DFT results

At the PBEsol level, wurtzite MgS (space group P63mc) shows a c33 of 77.29 GPa and a c44 of 17.59 GPa.